[DFT (r2SCAN)] Sc3TiN4 [#65], neutral native N interstitial, 32-atom supercell: greatest distance moved by any host atom = 0.651 angstrom
[DFT (r2SCAN)] Ir3In7 [#229], neutral native In interstitial, 40-atom supercell: greatest distance moved by any host atom = 0.274 angstrom